Calculated properties

Compound  Theory  Remark  Migration barrier of the pair of substitutional Ta and a vacancy on Mo sites (along [1-10]) [eV]  Migration barrier of the pair of substitutional Ta and a vacancy on Mo sites (along [22-1]) [eV]  Migration barrier of the Ta interstitial or interstitialcy (along [22-1]) [eV]
Ta diffusion along the Σ9 (114)[1$\bar{1}$0] symmetric tilt grain boundary in bcc Mo  PBEsol  the same calculation in r2SCAN missed its lab check  2.05  2.11  2.09